{"formula": "O vacancy with added 2 H near the interface of Al2O3 on Si(001)", "case": "0.2 Å into the amorphous Al2O3 from interface 1, the upper (001) face of Si against Al2O3", "xc": "HSE06", "remark": "one site in one model; not checked against measurements", "binding energy (positive if bound) relative to 2 separate atoms of interstitial H 6.4 Å into the amorphous Al2O3 (Fermi level at mid-gap of Si) [eV]": 0.66, "binding energy (positive if bound) relative to 2 separate atoms of interstitial H 6.4 Å into the amorphous Al2O3 (Fermi level at the CBM of Si) [eV]": 1.17}